Within DFT-HSE06, W₂BaCs₂O₈ (R3̄m, No. 166) is found to have a calculated minimum vertical gap between the valence and conduction bands of 6.51 eV. Co₂FeMn₄ (R3̄m, No. 166) was studied in DFT-r2SCAN, where its magnetic moment per atom equals 1.0 μB per atom. Within DFT-PBE, Bi₄Ti₃La (Fmmm, No. 69) is found to have a volume per atom of 25 Å^3/atom. Rb2CoO3 (Cmcm) was studied in r²SCAN+U, where its volume per atom equals 20 Å^3/atom.